Computed values

compound, system, functional, ⟨d(Te–F)⟩ [Å], mean Te–OH bond distance [Å], average Te–O distance to the coordinated water molecules [Å], number of hydrogen bonds donated to outer-sphere water molecules, "hydrogen-bond number NHB (donor: outer waters, acceptor: solute)"
neutral complex [TeF(OH)3(H2O)] in water, "square pyramidal, singlet", B3LYP-D4/C-PCM with 12 explicit outer waters, 2.141, 1.993, 2.668, 5, 6